Computed values

With r²SCAN+rVV10, we obtain for Si(OEt)4 adsorbed on a free sheet of graphene (0.77 intact molecules per nm²) (remark: not checked against measurements) an adsorption energy (negative if bound) of -0.75 eV.

With vdW-DF2, we obtain for the GeCl<sub>4</sub> adsorption complex on fully NH-terminated TiN(111), the NH sitting in the following N layer positions (1.08 intact molecules per nm²) (remark: not checked against measurements; an idealized termination; at best metastable, as a reacted form is lower in r2SCAN+rVV10) an adsorption energy (negative if bound) of -1.17 eV.

Calculations on HfF4 adsorbed on bare monoclinic WO3(001) (coverage 0.92 per nm², intact) with ωB97M-V//r²SCAN+rVV10 (remark: not checked against measurements; partly dissociated, with a bond stretched by over 18%) yield an adsorption energy (negative if bound) of -1.99 eV.

Calculations on MoCl<sub>4</sub> adsorbed on the Si-terminated (10-11) surface of hexagonal MoSi<sub>2</sub> with optB88-vdW//rev-vdW-DF2 (remark: the same calculation in rev-vdW-DF2 missed its lab check; the surface itself rearranges; some starts fell apart, so it may be short-lived) yield an adsorption energy E<sub>ads</sub> (negative = bound) of -2.44 eV and a formation energy relative to Mo(s), HCl(g) and H<sub>2</sub>(g) of -3.24 eV.

With optB88-vdW//rev-vdW-DF2, we obtain for SiO adsorbed on Al-terminated Al3Ti(110) (remark: the same calculation in rev-vdW-DF2 missed its lab check; some starts fell apart, so it may be short-lived) an adsorption energy E<sub>ads</sub> (negative = bound) of -2.55 eV and a ΔE<sub>form</sub> with H<sub>2</sub>O, SiH<sub>4</sub> and H<sub>2</sub> gases as the energy reference of -1.33 eV.

With rev-vdW-DF2, we obtain for NEtMe2 adsorbed on bare Cu(111) (1.14 intact molecules per nm²) (remark: the same calculation in r2SCAN+rVV10 missed its lab check) an adsorption energy (negative if bound) of -0.80 eV.

Calculations on SiMe3(NHSiMe3) adsorbed on amorphous Si3N4 with 4.3 NH2 and 4.3 NH per nm² (0.86 intact molecules per nm²) with HSE06-D3//r²SCAN+rVV10 (remark: not checked against measurements; one small patch, and a learned potential made the glass; the surface is metastable, as it has a lower form) yield an adsorption energy (negative if bound) of -1.00 eV.

With RPBE-D3//r²SCAN+rVV10, we obtain for BCl<sub>3</sub> on Ge(100)-(2×1) where every dimer carries one OH on one atom and one H on the other, the OH always on the same side of the row (0.78 intact molecules per nm²) (remark: not checked against measurements; at best metastable, as a reacted form is lower in r2SCAN+rVV10) an adsorption energy (negative if bound) of -1.16 eV.